Simulation summary

strontium zinc oxide (space group R$\bar{3}$m, No. 166), biaxial ε$_∥$ = +2%, (10$\bar{1}$0) plane by vdW-DF2 => electron effective mass 0.47 m_0
Pb$_3$GeSi$_{10}$ (space group R3m, No. 160), at the lattice parameters of Sn$_3$GeSi$_{10}$ by r²SCAN => nearest-neighbor distance averaged over all atoms 2.385 angstrom, ⟨d$_{NN}$⟩ (Pb site, 4-fold coordination) 2.611 angstrom